DFT results

polar dissociation of an isolated Si(CF3)F molecule by electron impact to isomerized Si(CF3)⁺ and F⁻; CCSD(T)//ωB97X-D3(BJ) (remark: not checked against measurements); thermodynamic threshold (T = 0 K): 9.49 eV
the reaction Zn(C2H5)* → Zn* + C2H5* on W(110); r2SCAN+rVV10//rev-vdW-DF2 (remark: this method puts whole depositions too far uphill); energy of reaction with all species adsorbed separately: -0.85 eV
amorphous In-Ga oxide (In:Ga = 1:5), O atom (bonded to 1 In and 2 Ga; 2.64 Å from the defect) at an O vacancy holding one H (charge -1; as H on metal; the missing O was bonded to 3 Ga; nearest metals Ga at 2.1 Å, Ga at 2.2 Å, Ga at 2.3 Å, Ga at 3.1 Å and Ga at 3.7 Å); r2SCAN meta-GGA (remark: not checked against measurements; a learned potential made the glass; metals trap two of the electrons, and in HSE06 such forms are almost never as stable as charge +1; includes a lasting rearrangement of the glass; without the cell's charged background, about 0.2 eV higher per unit of positive charge; with the core hole its sign may differ); initial-state contribution to the O 1s binding energy shift from the average over O atoms in the defect-free film: 0.03 eV; O 1s binding energy shift in the initial-state approximation, relative to the same atom without the defect: 0.05 eV
NiCp2 adsorbed on Ir(111), with a quarter layer of O in fcc hollows (2×2), coverage 0.98 per nm², intact; r2SCAN+rVV10 (remark: partly dissociated, with a bond stretched by over 18%); q_ads (Bader, net): 0.44 e; adsorbate-induced work function change: -1.59 eV; unsigned net spin moment of the adsorbate by Hirshfeld population analysis: 1.06 μ_B
gas-phase electron-impact dissociative ionization e + RhClBr2 → RhBr2⁺ + Cl + 2e; CCSD(T)//ωB97X-D3(BJ) (remark: not checked against measurements; a ground state's spin is unsure); thermodynamic threshold (T = 0 K): 11.76 eV
beta-gallium oxide, gallium-site molybdenum, ground-state structure at each charge state q; DD-r2SCAN (remark: its two charges lie on unlike sites or axes; not checked against measurements); (+3/+2) thermodynamic transition level above the valence band edge: 1.75 eV; pressure coefficient of ε(+3/+2) − E_V: -21 meV/GPa; pressure coefficient of the (+3/+2) transition level relative to the conduction band, as depth below the CBM: 66 meV/GPa
reduced-density amorphous InGaZnO4 (ρ = 5.24 g cm⁻³), O atom (bonded to 2 Ga and 1 Zn; to 2 Ga and 2 Zn without the defect; 2.90 Å from the defect) at an O vacancy (charge +2; the missing O was bonded to 2 Ga and 1 Zn; nearest metals Ga at 2.3 Å, Ga at 2.8 Å, Zn at 3.4 Å and In at 4.0 Å); r2SCAN meta-GGA (remark: not checked against measurements; a learned potential made the glass; without the cell's charged background, about 0.2 eV higher per unit of positive charge; with the core hole its sign may differ); initial-state contribution to the O 1s binding energy shift from the average over O atoms in the defect-free film: 0.43 eV; O 1s binding energy shift in the initial-state approximation, relative to the same atom without the defect: 0.08 eV
chlorine interstitial defect in a-Ga-Zn-O, Ga/Zn = 5/1, at a site hosting a chloride anion at q = -1, Cl coordinated to two Ga (2.34 Å, 2.42 Å), E_F = E_C, ½Cl2 reference; DD-PBE0 (remark: a learned potential made the glass; not checked against measurements; one site in one model); ΔE_f (charge -1): -1.63 eV
a shorted capacitor of wurtzite Al0.67Sc0.33N (0001) between Al(111) electrodes, 8 cation planes thick, ordered alloy with zigzag chains of the rarer cation, fcc Al strained to fit the film, abrupt single-domain model, with 1 N added for each outermost cation at its top interface, polarized toward the top interface; HSE06 band edges on the r2SCAN+rVV10 line-up (remark: this method missed its lab check; an electrode reconstructed; a band edge is near the Fermi level in r2SCAN+rVV10, so carriers may spill into the film); electron Schottky barrier height with polarization pointing away from the interface: 1.05 eV; conduction-band offset from the electrode Fermi level (P toward the interface): 0.38 eV; hole SBH at the interface on the tail side of the polarization vector: 3.03 eV; hole injection barrier at the electrode to which the polarization points: 3.70 eV
adlayer of atomic Ti on Si/Ti-terminated C54-TiSi2(131) (axes a < b < c), A = 1.11 nm²; rev-vdW-DF2 (remark: not checked against measurements; lies above a mixture of thinner and denser layers in rev-vdW-DF2); mean formation energy per adsorbate at 9.0 per nm², against Ti(s): 0.21 eV
W(CO)3⁻ + C6H6 channel of dissociative attachment to W(C6H6)(CO)3 in the gas phase; B2GP-PLYP-D3(BJ)//ωB97X-D3(BJ) (remark: not checked against measurements); thermodynamic threshold (T = 0 K): 1.70 eV
α-cristobalite SiO2(101) with 4.9 single silanols per nm², C atom (in C12H31AlN3; bonded to 2 H, N and C; C-N 1.45 Å, C-C 1.53 Å; one of 4 alike) of reacted Al(NEt2)3 (turned into C12H31AlN3 (with H from the slab, on O)), coverage 0.61 per nm²; r2SCAN+rVV10 (remark: other products may be lower); r(C-H): 1.10 Å; height z (z = 0 at the top heavy atom of the adsorbate-free surface): 3.7 Å
RuAl(110) with 1.0 Cl per nm² on its terrace, etch step *AlCl + *Cl → AlCl2(g) (the Al is an adatom, and takes Cl from the terrace), 1.00 nm² cell; r2SCAN+rVV10 (remark: not checked against measurements; a higher saddle may lie on the way; r2SCAN+rVV10's magnetism here may be an artefact); ΔE‡: 0.48 eV; E_a,rev (from the adsorbed products): 0.22 eV
interstitial O in amorphous In-Ga-Zn oxide (In:Ga:Zn = 1:2:1), at a site where it rests at charge 0 as a peroxide ion, with O bonded to Ga at 1.91 Å, Ga at 2.11 Å, and O bonded to Ga at 1.95 Å, Zn at 2.03 Å, Fermi level at the conduction band minimum, against ½O2; r2SCAN meta-GGA (remark: a learned potential made the glass; not checked against measurements, and a related check on crystals missed; one site in one model); ΔE_f (charge 0): 0.62 eV
reaction TaOCl⁺(g) → TaO(g) + Cl⁺(g); ωB97M-V//ωB97X-D3(BJ) (remark: not checked against measurements); energy of dissociation at 0 K: 9.32 eV
the gas-phase reaction [GaEt]2 → 2 GaEt; a collision-limit estimate on PBE0-D3(BJ) (remark: not checked against measurements); log10 of an upper bound on the high-pressure rate constant in s⁻¹ at 200 °C: 11.8; log10 of an upper bound on the high-pressure rate constant in s⁻¹ at 300 °C: 12.9
gas-phase dissociative electron attachment e⁻ + PH(OMe) → PH⁻ + OCH3; r2SCAN-D4//ωB97X-D3(BJ) (remark: not checked against measurements); thermodynamic threshold (T = 0 K): 2.17 eV
EtSH adsorbed on hydroxylated bixbyite In2O3(111), with 3.4 bridging OH per nm², adsorbed without dissociation, 0.56/nm²; ωB97M-V//r2SCAN+rVV10 (remark: not checked against measurements; at best metastable, as a reacted form is lower in r2SCAN+rVV10); E_ads (negative for stable adsorption): -0.81 eV
H2O on an initially clean, non-crystalline Al2O3 surface, adsorbed without dissociation, 0.90/nm²; ωB97M-V//r2SCAN+rVV10 (remark: not checked against measurements; one small patch, and a learned potential made the glass; at best metastable, as a reacted form is lower in r2SCAN+rVV10); E_ads (negative for stable adsorption): -1.31 eV
amorphous In-Zn mixed oxide with a molar In-to-Zn ratio of 1:1, In atom (bonded to 5 O; 2.10 Å from the defect) at an O vacancy (charge +2; the missing O was bonded to 2 In and 1 Zn; nearest metals In at 2.0 Å, In at 2.1 Å, Zn at 2.8 Å, Zn at 3.3 Å and Zn at 3.5 Å); r2SCAN meta-GGA (remark: such values missed their lab check, which had only other elements; a learned potential made the glass; the sign means little, as η is near 1); ¹¹⁵In quadrupolar coupling constant C_Q: 210 MHz; quadrupolar asymmetry: 0.92
HfZrO4 (Pc), vacancy of O next to interstitial H, an ordered alloy, in its lowest form at each charge; HSE06 hybrid DFT (remark: the supercell may bias an open shell's anisotropy; not checked against measurements); shift of the defect formation energy on -1.5% hydrostatic volume change, q = -2, Fermi level pinned at the valence band maximum: 47 meV; shift of the defect formation energy on +1.5% hydrostatic volume change, q = -2, Fermi level pinned at the valence band maximum: -42 meV; E_form(ε_biax = -2%) − E_form(ε_biax = 0), (001) plane, q = -2, E_F = E_V: -185 meV; ΔE_f (q = -2, E_F = E_VBM) at -1% strain under uniaxial stress along [100]: -57 meV; ΔE_f (q = -2, E_F = E_VBM) at +1% strain under uniaxial stress along [100]: 51 meV
Si(100)-(2×1):H (one H per dimer atom), reaction Si-H* + SiH3(NSi2H6) → Si-NSi2H6* + SiH4 (ligand's swap with surface hydrogen), simulation cell of area 1.18 nm²; HSE06-D3(BJ)//r2SCAN+rVV10 (remark: not checked against measurements); reactant E_ad (negative for exothermic adsorption): -0.64 eV; reaction energy after byproduct desorption, relative to the separated reactants: -0.34 eV; reaction energy ΔE from non-interacting reactants to adsorbed products, desorption not included: -0.58 eV; desorption energy E_des of the gaseous product: 0.24 eV
180° polarization domain wall on the (010) plane of orthorhombic Hf0.5Zr0.5O2 (space group No. 29, Pca2_1), with the tetragonal pattern kept and the polar layers shifted by half a cell, cations ordered in planes that alternate along c, at -1% biaxial strain across the polar axis; r2SCAN+rVV10; average hafnium bond length within a domain: 2.135 Å; average zirconium bond length within a domain: 2.150 Å; average length of the bonds formed by Hf at the domain boundary: 2.169 Å; average length of the bonds formed by Zr at the domain boundary: 2.184 Å; mean bond length about Hf atoms at the energy maximum along the wall-migration path: 2.218 Å; mean bond length about Zr atoms at the energy maximum along the wall-migration path: 2.226 Å
ferroelectric orthorhombic hafnium oxide, Fe_i diffusion, path: the lowest for long-range travel along one line, charge +3; DFT (PBEsol) (remark: a change of spin could lower the barrier; a rival form or path lies close; the supercell may bias an open shell's anisotropy; not checked against measurements); lowest eigenvalue of the saddle-point elastic dipole tensor relative to the orientation-averaged ground state (positive for lattice expansion): -14.7 eV; intermediate principal component of the activation elastic dipole, saddle point minus orientation-averaged ground state (positive if it expands the crystal): -7.0 eV; highest principal value of the activation elastic dipole tensor (saddle point minus orientation-averaged ground state, positive for expansion): 9.8 eV